* Ba3As2P4O16 (C2/c), interstitial As: r²SCAN with HSE06 band edges (remark: further charges may be stable) unpaired electrons (charge +3) 0.00, unpaired electrons (charge +2) 1, unpaired electrons (charge +1) 0.00, unpaired electrons (charge 0) 1, unpaired electrons (charge -1) 0.00, unpaired electrons (charge -3) 0.00
* rutile TiO2, v_{Ti}-F_{O} complex: HSE (remark: sensitive to the host's soft mode; the host may rearrange around F_O–v_Ti(0); F_O–v_Ti can rearrange into a lower defect; the host may rearrange around v_Ti(0)) binding energy (positive if they attract) (between neutral defects) 2.08 eV